Computed values

Calculations on argutite (germania) (relaxed from the Pnnm structure) with PBE yield an E − E_rutile of 0.000 meV atom⁻¹.

Calculations on TiO₂ (titania) (space group P3₁21, No. 152) with Buckingham (force field) yield an E − E_rutile of 517.9 meV atom⁻¹.